According to DFT (PBEsol), a neutral missing Ni atom (v_Ni) (site 2 of 3) in rhombohedral Ni3PdSe6 (space group R3) (30-atom simulation cell, with respect to the elemental phases) has a formation energy of 1.21 eV. At the hybrid DFT (HSE06) level, neutral W on the Ta site (W_Ta) in rhombohedral WNb2TaC3 (space group R3m) (28-atom simulation cell, with respect to the elemental phases) (remark: doubtful: it includes the strain energy of another functional's geometry) shows a formation energy of 1.00 eV. At the DFT (PBEsol) level, a neutral Fe vacancy in ZrFeGa5 (space group P4/mmm) (28-atom cell, from the pure elements) shows a formation energy of 0.94 eV. According to PET-MAD-S 1.6 (machine-learned potential), a neutral missing N atom (v_N) in orthorhombic GaY3N (space group Cmcm) (30-atom simulation cell, with respect to the elemental phases) has a formation energy of 4.08 eV. According to DFT (PBEsol), a neutral interstitial H atom (H_i) in orthorhombic AlGa4In3As8 (space group Amm2) (32-atom simulation cell, with respect to the elemental phases) (remark: doubtful) has a formation energy of 1.39 eV. According to MACE-MPA-0 (machine-learned potential), a neutral missing C atom (v_C) (site 3 of 3) in monoclinic Ti3C2O (space group C2/m) (36-atom simulation cell, with respect to the elemental phases) has a formation energy of 1.81 eV. At the hybrid DFT (HSE06) level, a neutral O vacancy in Ba2HfFeO6 (space group Fm-3m) (30-atom cell, from the pure elements) (remark: doubtful: it includes the strain energy of another functional's geometry) shows a formation energy of 0.11 eV. According to r²SCAN+D3(BJ)-ATM, a neutral missing La atom (v_La) in hexagonal LaHCl2 (space group P63/mmc) (32-atom simulation cell, with respect to the elemental phases) has a formation energy of 8.89 eV. According to DFT (r2SCAN), neutral Te on the Hg site (Te_Hg) in tetragonal HgNaCsTe2 (space group I-4m2) (45-atom simulation cell, with respect to the elemental phases) has a formation energy of 1.13 eV. According to DFT (PBEsol), a neutral missing P atom (v_P) in tetragonal Rh5Y2P2 (space group P4/mmm) (36-atom simulation cell, with respect to the elemental phases) has a formation energy of 4.05 eV. At the DFT (LDA) level, a neutral Co-on-Zr antisite in ZrCo5 (space group F-43m) (24-atom cell, Co-rich) (remark: doubtful: it includes the strain energy of another functional's geometry) shows a formation energy of 2.53 eV. At the r²SCAN+rVV10 level, a neutral missing O atom (v_O) (site 2 of 3) in monoclinic CoFe3Li4O8 (space group C2/m) (32-atom simulation cell, with respect to the elemental phases) (remark: doubtful: it includes the strain energy of another functional's geometry) shows a formation energy of 3.66 eV.